Formula; Case; Functional; Remark; ⁷¹Ga quadrupole coupling C_Q (eQV_zz/h) [MHz]; Quadrupolar asymmetry parameter ηQ
am-InGaZnO4; "Ga atom (bonded to 4 O; 3.27 Å from the defect) at an O vacancy holding two H (charge 0; as two H on metals; the missing O was bonded to 1 In, 1 Ga and 1 Zn; nearest metals Ga at 1.8 Å, Zn at 2.2 Å, In at 2.3 Å, Zn at 2.8 Å and Ga at 3.6 Å)"; DFT (r2SCAN); "such values missed their lab check; a learned potential made the glass; includes a lasting rearrangement of the glass"; -5.6; 0.62